First-principles data

formula	theory	result
stannite-type Cu2ZnSiTe4	strained cells' levels (r2SCAN, without spin-orbit coupling)	electron DP constant 4.1 eV
CuPt-ordered GaAlAs2	G0W0@r2SCAN (with r2SCAN's spin-orbit coupling added)	calculated lowest direct energy gap at the G0W0 level including spin–orbit interaction 1.79 eV; calculated difference between the direct and fundamental band gaps (G0W0+SOC) 0.00 eV